DFT results

HSE06 on r2SCAN geometries gives an O atom (neighbours Ga at 1.87 Å (which has 4 O), Ga at 1.87 Å (4 O), Ga at 1.88 Å (5 O); 3.82 Å from the defect) at an O vacancy holding one H (charge +1; as H on metal; the missing O was bonded to 1 In and 2 Ga; nearest metals Ga at 2.0 Å, In at 2.1 Å, Ga at 2.2 Å, Ga at 3.1 Å and In at 3.6 Å) in amorphous In-Ga-Zn-O (In:Ga:Zn = 1:4:1) (remark: such values missed their lab check; a learned potential made the glass) a ¹⁷O NMR quadrupolar coupling parameter C_Q of 6.33 MHz and a quadrupole asymmetry parameter η of 0.22.

DFT (r2SCAN) gives an O atom (bonded to 2 In and 2 Zn; 2.63 Å from the defect) at an O vacancy (charge 0; the missing O was bonded to 4 In; nearest metals In at 1.4 Å, In at 2.0 Å, In at 2.4 Å, In at 2.5 Å and Zn at 3.3 Å) in amorphous In-Zn oxide (In:Zn = 1:1) (remark: such values missed their lab check; a learned potential made the glass) a ¹⁷O NMR quadrupolar coupling parameter C_Q of 2.02 MHz and a quadrupole asymmetry parameter η of 0.70.

r2SCAN with semicore states gives an O atom (bonded to 3 Ga at 1.84 to 1.89 Å) (the 3rd highest in coupling of 3 such) in amorphous InGaO_x (In/Ga = 1/5) (undefected host, quenched structure no. 6) (remark: such values missed their lab check; a learned potential made the glass) a ¹⁷O NMR quadrupolar coupling parameter C_Q of 5.31 MHz.

r2SCAN with semicore states predicts that an O atom (bonded to 1 Ga and 2 Zn at 1.81 to 2.10 Å) in amorphous GaZnO_x (Ga/Zn = 1/2) (undefected host, quenched structure no. 4) (remark: such values missed their lab check; a learned potential made the glass) has a ¹⁷O NMR quadrupolar coupling parameter C_Q of -2.68 MHz.

LAK on r2SCAN geometries gives an O atom (bonded to 2 Ga and 1 Zn; 3.36 Å from the defect) at an O vacancy holding one H (charge +1; as H on metal; the missing O was bonded to 2 Ga and 2 Zn; nearest metals Zn at 1.7 Å, Ga at 1.9 Å, Ga at 2.3 Å, Zn at 2.4 Å and Ga at 3.4 Å) in amorphous In-Ga-Zn-O (In:Ga:Zn = 1:3:2) (remark: such values missed their lab check; a learned potential made the glass) a ¹⁷O NMR quadrupolar coupling parameter C_Q of 4.24 MHz.

DFT (r2SCAN) gives an O atom (bonded to 3 Ga; 2.20 Å from the defect) at an O vacancy holding two H (charge +2; as one H on metal and a hydroxyl; the missing O was bonded to 2 Ga and 1 Zn; nearest metals Zn at 1.7 Å, Ga at 1.8 Å, Ga at 3.1 Å, Ga at 3.3 Å and Ga at 3.3 Å) in amorphous GaZnO_x (Ga/Zn = 2/1) (remark: such values missed their lab check; a learned potential made the glass; includes a lasting rearrangement of the glass) a ¹⁷O NMR quadrupolar coupling parameter C_Q of 5.16 MHz and a quadrupole asymmetry parameter η of 0.76.

LAK on r2SCAN geometries predicts that an O atom (bonded to 2 In and 2 Zn at 1.98 to 2.18 Å) in amorphous In-Ga-Zn oxide (In:Ga:Zn = 3:1:1) (defect-free, quenched sample 8) (remark: such values missed their lab check; a learned potential made the glass) has a ¹⁷O NMR quadrupolar coupling parameter C_Q of 1.64 MHz.

HSE06 on r2SCAN geometries gives an O atom (bonded to 2 In and 1 Zn; to 3 In and 1 Zn without the defect; 3.35 Å from the defect) at interstitial H (charge -1; as a hydroxyl; nearest metals Ga at 2.4 Å, In at 2.6 Å, In at 2.7 Å, In at 2.7 Å and In at 3.2 Å) in amorphous In-Ga-Zn-O (In:Ga:Zn = 10:1:1) (remark: such values missed their lab check; a learned potential made the glass; metals trap two of the electrons, and in HSE06 such forms are almost never as stable as charge +1; includes a lasting rearrangement of the glass) a ¹⁷O NMR quadrupolar coupling parameter C_Q of 5.03 MHz.

r2SCAN with semicore states gives an O atom (bonded to 2 In and 2 Ga at 2.01 to 2.39 Å) in amorphous In-Ga-Zn oxide (In:Ga:Zn = 2:3:1) (defect-free, quenched sample 8) (remark: such values missed their lab check; a learned potential made the glass; the sign means little, as η is near 1) a ¹⁷O NMR quadrupolar coupling parameter C_Q of 2.12 MHz.

r2SCAN with semicore states predicts that an O atom (bonded to 2 In and 2 Ga at 1.98 to 2.24 Å) in amorphous InGaO_x (In/Ga = 3/1) (undefected host, quenched structure no. 7) (remark: such values missed their lab check; a learned potential made the glass) has a ¹⁷O NMR quadrupolar coupling parameter C_Q of -2.62 MHz.

r2SCAN with semicore states gives an O atom (bonded to 2 In and 1 Zn at 1.93 to 2.14 Å) in amorphous In-Ga-Zn-O (In:Ga:Zn = 2:1:3) (undefected host, quenched structure no. 3) (remark: such values missed their lab check; a learned potential made the glass) a ¹⁷O NMR quadrupolar coupling parameter C_Q of 4.56 MHz.

LAK on r2SCAN geometries gives an O atom (bonded to 1 In and 3 Zn; to 1 In and 2 Zn without the defect; 2.72 Å from the defect) at an O vacancy (charge 0; the missing O was bonded to 4 Zn; nearest metals Zn at 1.2 Å, Zn at 1.5 Å, Zn at 2.6 Å, Zn at 3.0 Å and Zn at 3.0 Å) in amorphous InZnO_x (In/Zn = 1/3) (remark: such values missed their lab check; a learned potential made the glass; it may ionize in a larger cell; includes a lasting rearrangement of the glass) a ¹⁷O NMR quadrupolar coupling parameter C_Q of 1.79 MHz.

DFT (r2SCAN) predicts that an O atom (bonded to 3 In and 2 Zn; to 3 In and 1 Zn without the defect; 2.42 Å from the defect) at an O vacancy with one H 2.7 Å away (charge -1; as H on metal; the missing O was bonded to 1 In and 3 Zn; the metals nearest to the vacant site are Zn at 1.6 Å, Zn at 1.8 Å, In at 2.0 Å, Zn at 2.2 Å and Zn at 3.1 Å) in amorphous In-Ga-Zn-O (In:Ga:Zn = 5:1:6) (remark: such values missed their lab check; a learned potential made the glass; it may ionize in a larger cell; metals trap two of the electrons, and in HSE06 such forms are almost never as stable as charge +1) has a ¹⁷O NMR quadrupolar coupling parameter C_Q of -1.66 MHz and a quadrupole asymmetry parameter η of 0.68.

LAK on r2SCAN geometries gives an O atom (bonded to 1 In, 1 Ga and 2 Zn at 1.82 to 2.17 Å) in amorphous In-Ga-Zn-O (In:Ga:Zn = 1:2:1) (undefected host, quenched structure no. 6) (remark: such values missed their lab check; a learned potential made the glass) a ¹⁷O NMR quadrupolar coupling parameter C_Q of 2.32 MHz.

DFT (r2SCAN) predicts that an O atom (bonded to 4 In; 3.62 Å from the defect) at interstitial H (charge -1; as a hydroxyl; nearest metals In at 2.6 Å, In at 2.7 Å, In at 2.8 Å, In at 2.8 Å and In at 2.9 Å) in amorphous In2O3 (a-In2O3) (remark: such values missed their lab check; a learned potential made the glass; metals trap two of the electrons, and in HSE06 such forms are almost never as stable as charge +1; includes a lasting rearrangement of the glass) has a ¹⁷O NMR quadrupolar coupling parameter C_Q of -1.83 MHz and a quadrupole asymmetry parameter η of 0.36.

HSE06 on r2SCAN geometries predicts that an O atom (bonded to 1 In and 2 Ga; 3.20 Å from the defect) at an O vacancy (charge +2; the missing O was bonded to 3 Ga; nearest metals Ga at 2.2 Å, Ga at 2.2 Å, Ga at 2.8 Å, Ga at 2.9 Å and Ga at 3.5 Å) in amorphous InGaO_x (In/Ga = 1/1) (remark: such values missed their lab check; a learned potential made the glass) has a ¹⁷O NMR quadrupolar coupling parameter C_Q of 3.83 MHz.